compound, space group, case, method, remark, result, experimental value
rhombohedral CdMn₂TiO₆, R3, -, DFT (r2SCAN), -, E_f -2.3 eV atom⁻¹, -
trigonal Cd₂SnS₂Se, P3m1, same cell size and shape as Pb₂SnS₂Se, DFT (r2SCAN), "doubtful: a control may not isolate what it is meant to, or may not be quite as described; without LO-TO splitting", maximum zone-center phonon frequency (no LO-TO splitting) 234 cm⁻¹, -
rhombohedral In₂Ga₂PAs₃, R3m, -, PBEsol0, -, calculated smallest valence-to-conduction band gap at the same k-point 1.006 eV, -
ilmenite-type MgGeO3, R-3, -, DFT (r2SCAN), -, lowest optical phonon frequency at Γ (imaginary shown as negative) 204.4 cm⁻¹, -
In2GaAlSb3As, P1, +1% biaxial strain in the (001) plane, PBEsol0, -, calculated smallest valence-to-conduction band gap at the same k-point 1.452 eV; E_strained − E_unstrained 1.547 meV per atom; direction-averaged in-plane stress σip (positive for tension) 0.841 GPa, -
tetragonal CaLa₂Ru, P4/mmm, -, hybrid DFT (HSE06), -, lowest optical phonon frequency at Γ (imaginary shown as negative) 51.02 cm⁻¹, -
orthorhombic SeO₃, Pnna, -, hybrid DFT (HSE06), -, calculated E_gap 2.8 eV, -
orthorhombic Sb₂Se₃, Pnma, -, DFT-LDA, -, E_f -0.3 eV atom⁻¹, "formation enthalpy -127.6 kJ/mol, or -0.2645 eV/atom (orthorhombic, 298 K)"